Simulation summary

r2SCAN run on monoclinic Ce5NpN6 (space group C2/m) finished: formation energy per atom = -1.68 eV per atom